DFT results

LAK on r2SCAN geometries run on a-In–Ga–Zn–O with cation ratio In:Ga:Zn = 1:1:4, O atom (bonded to 3 Zn; 3.75 Å from the defect) at an O vacancy holding one H (charge +1; as H on metal; the missing O was bonded to 1 In, 1 Ga and 2 Zn; nearest metals Ga at 1.9 Å, Zn at 2.0 Å, In at 2.5 Å, Zn at 2.6 Å and Zn at 3.3 Å) (remark: such values missed their lab check; a learned potential made the glass) finished: quadrupole coupling C_Q of ¹⁷O = -3.41 MHz
ωB97M-V//ωB97X-D3(BJ) run on gaseous InCl2(NEtMe), name: dichloro(ethylmethylamido)indium (remark: not checked against measurements) finished: vertical ionization energy = 8.46 eV, vertical electron affinity = 0.28 eV, adiabatic electron affinity = 1.79 eV, anion vertical detachment energy = 2.71 eV